Simulation summary

formula, space group, system, method, remark, result, experimental value
Li2Sn2C3 (lithium tin carbide), "R3m, no. 160", +1.6% biaxial strain in the (0001) plane, r2SCAN meta-GGA, -, electronic DOS in a window of about ±0.2 eV centered on the Fermi energy 0.334 states/eV per atom, -
InAl2P2N, "P3m1, no. 156", -, PET-MAD-S 1.6 (machine-learned potential), doubtful: the cell is unstable against strain in DFT, VRH shear modulus G 36.30 GPa; E_Hill 96.27 GPa; C11 125.1 GPa; C12 72.56 GPa; C13 59.21 GPa; C33 212.7 GPa, -
nitratine (NaNO3), R-3c, +0.75% biaxial strain in the (0001) plane, GGA-PBEsol, -, energy relative to the unstrained structure 0.123 meV atom⁻¹; average in-plane stress (tensile positive) 0.474 GPa, -
WMo3SSe7, -, "sheet, +1% biaxial strain in its plane", Stillinger-Weber (force field), -, energy relative to the unstrained structure 2.604 meV atom⁻¹; average in-plane stress (tensile positive) 1.315 N/m, -
Pb2BiTaO6 (lead bismuth tantalum oxide), "Pmm2, no. 25", at 3 GPa, rev-vdW-DF2, -, me* 0.50 m_0, -
ZrSn3O8, P2, -, MACE-MPA-0 (machine-learned potential), -, atomic volume 12.5 Å3/atom, -
RuSi2, Fm-3m, on the lattice of NiSi2, GGA-PBE, -, electronic DOS in a window of about ±0.2 eV centered on the Fermi energy 0.640 states/eV per atom; average band velocity magnitude at EF 6.285 10⁵ m/s, -
La4C2N5, "C2/m, no. 12", -, PET-OMat-S (machine-learned potential), without LO-TO splitting, maximum zone-center phonon frequency (no LO-TO splitting) 1101 cm-1, -
2H-aluminum nitride, -, -, GW (G₀W₀@PBE), -, calculated Eg (direct) 5.619 eV, "band gap = 6.2 eV (adamantine, 300 K)"
HfZr2TiO8 (hafnium zirconium titanium oxide), "Cmm2, no. 35", -, GGA-PBE, -, calculated band gap 2.60 eV, -
Al2NAs, "Pm, no. 6", -, GGA-PBEsol, -, d_avg (Al site to first-shell neighbours) 2.070 Å, -
Pb2ZrSnO6 (lead zirconium tin oxide), "Amm2, no. 38", -1% biaxial strain in the (001) plane, GGA-PBEsol, -, atomic volume 13.9 Å3/atom, -